HfZr3C2N2 in Cmmm (1 + 1 superlattice) was studied in MACE-MPA-0 (machine-learned potential), where its G_VRH equals 186.6 GPa, its aggregate Young's modulus Y (VRH) equals 454.8 GPa, its maximum phonon frequency at Γ (simulation cell) equals 626.6 cm⁻¹, its isotropic Poisson ratio (VRH) equals 0.218, its longitudinal acoustic velocity (polycrystalline average) equals 7.843 km/s and its isotropic aggregate VS equals 4.707 km/s.

Within MACE-MPA-0 (machine-learned potential), In3GaAl2Sb3As3 in Pmm2 (1 + 1 superlattice) is found to have a G_VRH of 22.37 GPa, an aggregate Young's modulus Y (VRH) of 58.44 GPa, a maximum phonon frequency at Γ (simulation cell) of 303.5 cm⁻¹, an isotropic Poisson ratio (VRH) of 0.306, a HV (empirical estimate) of 3.378 GPa and a longitudinal acoustic velocity (polycrystalline average) of 4.020 km/s.

Ni2SeS in R3m (1 + 1 superlattice) was studied in PET-OMat-S (machine-learned potential), where its G_VRH equals 48.99 GPa, its aggregate Young's modulus Y (VRH) equals 128.0 GPa, its C11 equals 180.2 GPa, its C12 equals 63.40 GPa, its C13 equals 83.37 GPa and its C33 equals 169.8 GPa.

Within PET-MAD-S 1.6 (machine-learned potential), K2PtSeS in Pmmn (2 + 2 superlattice) is found to have a G_VRH of 20.31 GPa, an aggregate Young's modulus Y (VRH) of 50.81 GPa, an isotropic Poisson ratio (VRH) of 0.251, a longitudinal acoustic velocity (polycrystalline average) of 3.505 km/s, an isotropic aggregate VS of 2.021 km/s and a Debye temperature ΘD from the average sound velocity of 226.4 K.